| Crystal | Space group | Method | Remark | Formation energy referenced to the Fm-3m phases of Y6SnSiC2 and La6SnSiC2 [meV per atom] |
|---|---|---|---|---|
| La2Y4SnSiC2 | I4/mmm | HSE06 | doubtful: the cell and its end members may not have kept one structure | 35.27 |
| La4Y2SnSiC2 | I4/mmm | LAK | doubtful: the cell and its end members may not have kept one structure | 36.60 |
| La5YSnSiC2 | Immm | PBEsol | doubtful: the cell and its end members may not have kept one structure | 14.01 |